{"compound": "α-cristobalite SiO2(101) with 4.9 single silanols per nm²", "system": "Cl atom (in C6H18ClSb2Si2; bonded to Sb) of the adsorbed product of the step O-SbCl2* + Sb(SiMe3)3 → O-SbCl(Sb(SiMe3)2)* + SiMe3Cl (earlier: SbCl3 binds at O-H and loses Cl as HCl), coverage 0.61 per nm²", "method": "r2SCAN ΔSCF on r2SCAN+rVV10 geometries", "remark": "its lab check passed, but had no case like this; the product may have lower forms; less sure, as electrons probably drifted into a level that the hole pulls down", "E_B(Cl 2p3/2) (adsorbate-free surface E_vac = 0, calibrated to one experimental line) [eV]": 204.30}
{"compound": "hydroxylated monoclinic HfO2(001), with 7.6 bridging OH per nm²", "system": "Cl atom (bonded to Hf of the surface; accepting an H bond from O) of reacted AlCl3 (split into AlCl2 (on Hf and O) and Cl (on Hf)), coverage 0.95 per nm²", "method": "HSE06 ΔSCF on r2SCAN+rVV10 geometries", "remark": "its lab check passed, but had no case like this; other products may be lower", "E_B(Cl 2p3/2) (adsorbate-free surface E_vac = 0, calibrated to one experimental line) [eV]": 202.66}
{"compound": "clean (010) face of orthorhombic NiSi (Pnma, shortest axis b)", "system": "Cl atom (bonded to W, and to Si of the surface; one of 2 alike) of intact adsorbed WCl5, at a coverage of 0.89/nm²", "method": "RPBE ΔSCF on r2SCAN+rVV10 geometries", "remark": "its lab check passed, but had no case like this; the thin slab distorts; the surface is metastable, as it has a lower form; at best metastable, as a reacted form is lower", "Cl 2p3/2 BE (vs. E_F, one-point calibration to experiment) [eV]": 199.14}
{"compound": "(2×2)-O_fcc/Ir(111) at θ_O = 0.25", "system": "Cl atom (bonded to Si) of intact adsorbed SiMe2Cl2, at a coverage of 0.98/nm²", "method": "PBEsol ΔSCF on r2SCAN+rVV10 geometries", "remark": "its lab check passed, but had no case like this; at best metastable, as a reacted form is lower; the hole is probably overscreened in this small cell", "Cl 2p3/2 BE (vs. E_F, one-point calibration to experiment) [eV]": 199.70}
{"compound": "fluorinated wurtzite ZnO(10-10) slab, 11.9 F per nm²", "system": "Cl atom (bonded to 2 Zn of the surface) of reacted SiHCl3 (split into Cl2HSi (on O) and Cl (on Zn)), at a coverage of 0.75/nm²", "method": "HSE06 ΔSCF on r2SCAN+rVV10 geometries", "remark": "its lab check passed, but had no case like this; the surface is metastable, as it has a lower form; other products may be lower", "E_B(Cl 2p3/2) (adsorbate-free surface E_vac = 0, calibrated to one experimental line) [eV]": 205.75}
{"compound": "pristine bixbyite-type In₂O₃(111)", "system": "Cl atom (bonded to 2 In of the surface) of reacted ZrCl4 (split into Cl3Zr (on In and O) and Cl (on In)), at a coverage of 0.56/nm²", "method": "HSE06 ΔSCF on r2SCAN+rVV10 geometries", "remark": "its lab check passed, but had no case like this; other products may be lower", "E_B(Cl 2p3/2) (adsorbate-free surface E_vac = 0, calibrated to one experimental line) [eV]": 203.29}
{"compound": "hydroxylated hexagonal La₂O₃(0001) (10.0 OH/nm²)", "system": "Cl atom (bonded to La of the surface; accepting 4 H bonds from O; one of 2 alike) of reacted SiH2Cl2 (split into SiH2 (on O) and 2 × Cl (on La)), at a coverage of 0.83/nm²", "method": "r2SCAN ΔSCF on r2SCAN+rVV10 geometries", "remark": "its lab check passed, but had no case like this; one of several forms of this termination; the surface is metastable, as it has a lower form; other products may be lower; a little less sure, as it converged slowly", "E_B(Cl 2p3/2) (adsorbate-free surface E_vac = 0, calibrated to one experimental line) [eV]": 201.83}
{"compound": "clean β-Si₃N₄(10-10) surface", "system": "Cl atom (bonded to Si of the surface) of reacted SiH2Cl2 (split into ClH2Si (on N) and Cl (on Si)), at a coverage of 0.76/nm²", "method": "HSE06 ΔSCF on r2SCAN+rVV10 geometries", "remark": "its lab check passed, but had no case like this; other products may be lower", "E_B(Cl 2p3/2) (adsorbate-free surface E_vac = 0, calibrated to one experimental line) [eV]": 205.39}
{"compound": "clean, distorted cubic TaN(100) surface", "system": "Cl atom (bonded to Ta of the surface; one of 3 alike) of reacted SnCl4 (split into Cl2Sn (on Ta) and 2 × Cl (on Ta)), at a coverage of 0.65/nm²", "method": "RPBE ΔSCF on r2SCAN+rVV10 geometries", "remark": "its lab check passed, but had no case like this; the thin slab distorts; the surface is metastable, as it has a lower form; the slab is probably too thin, so it may be 0.4 eV off; other products may be lower", "Cl 2p3/2 BE (vs. E_F, one-point calibration to experiment) [eV]": 198.57}
{"compound": "clean Cu(111)", "system": "Cl atom (in Cl4W; bonded to W, and to 2 Cu of the surface) of the adsorbed product of the step WCl5 → WCl4* + Cl*, at a coverage of 1.14/nm²", "method": "PBEsol ΔSCF on r2SCAN+rVV10 geometries", "remark": "its lab check passed, but had no case like this; may be in another magnetic state; the product may have lower forms", "Cl 2p3/2 BE (vs. E_F, one-point calibration to experiment) [eV]": 198.58}
{"compound": "bare (001) surface of C54-TiSi₂", "system": "Cl atom (in Cl2MoO; bonded to Mo, and to Ti of the surface; Cl-Mo 2.41 Å, Cl-surface Ti 2.46 Å) of reacted MoOCl4 (split into Cl2Mo (on Si and Ti), O (on Si and Ti) and 2 × Cl (on Ti)), at a coverage of 0.64/nm²", "method": "PBEsol ΔSCF on r2SCAN+rVV10 geometries", "remark": "its lab check passed, but had no case like this; the thin slab distorts; the surface is metastable, as it has a lower form; other products may be lower", "Cl 2p3/2 BE (vs. E_F, one-point calibration to experiment) [eV]": 199.03}
{"compound": "hydroxylated anatase TiO2(001), with 4.7 terminal OH per nm²", "system": "Cl atom (bonded to Si) of intact adsorbed Si(nPr)Cl3, coverage 0.78 per nm²", "method": "PBEsol ΔSCF on r2SCAN+rVV10 geometries", "remark": "its lab check passed, but had no case like this; the real surface's full reconstruction is left out", "E_B(Cl 2p3/2) (adsorbate-free surface E_vac = 0, calibrated to one experimental line) [eV]": 204.77}